Computed values

| Formula | Symmetry | Case | Functional | Remark | Result |
|---|---|---|---|---|---|
| ZrTiGe2Si2 | C2 | (100) surface, 4.4 Å film | r2SCAN meta-GGA | - | work function 4.0 eV |
| Zr2TiHfO8 | P1, no. 1 | - | GGA-PBE | doubtful | hole mass (harmonic mean over directions) 2.545 m_e |